First-principles data

[r2SCAN with HSE06 band edges] CaF2 [Fm-3m], Na on Ca's site, in the growth that favours it most, with chemical potentials relative to the elements of -4.82 eV for Na and -10.54 eV for Ca (remark: not checked against measurements): defect formation energy ΔHD,q (q = -1, EF = EV) = 3.22 eV, E_form (EF at midgap) = -1.50 eV